DFT results

Calculations on Cl substituting for Al at the Σ3 (111)[1-10] symmetric tilt grain boundary in CsCl-type RuAl (one solute atom per 0.62 nm²) with RPBE (remark: not checked against measurements) yield a segregation energy at the most stable site, relative to a substitutional site in bulk RuAl (negative = favorable segregation) of -1.00 eV.